Computed values

* thermal ALD of ruthenium on Ru(0001) with RuH2(PF3)4 as the precursor, followed by HI and then H2, doses: 10 Pa for 2 s then 100 Pa for 10 s then 100 Pa for 10 s, with 5 s purges: a mean-field microkinetic model on r2SCAN+rVV10//rev-vdW-DF2 (worse than guessing on published processes) (remark: this model missed its lab check; unlimited, CVD-like growth from an endless supply of gas; the precursor alone deposits more if its residues can form a compound) net growth per cycle (GPC) of Ru at 400 °C 0.38 atoms/nm²
* thermal ALD of RuSi on Ru/Si-terminated CsCl-type RuSi(110) from RuCp2, then SiH3Cl, doses: 10 Pa for 2 s then 100 Pa for 10 s, with 5 s purges: a mean-field microkinetic model on optB88-vdW//rev-vdW-DF2 (worse than guessing on published processes) (remark: this model missed its lab check; growth from the precursor alone may be false; the model has no sink for the precursor's carbon, so any that stays limits growth; some by-products' volatility is assumed; saturation is unsure, as dense layers rebuild the surface; no growth of RuSi, with solid SiC favoured; that may be false, as this functional puts deposition too far uphill) net growth per cycle (GPC) of Ru at 400 °C 0.00 atoms/nm², net growth per cycle (GPC) of Si at 400 °C 0.00 atoms/nm²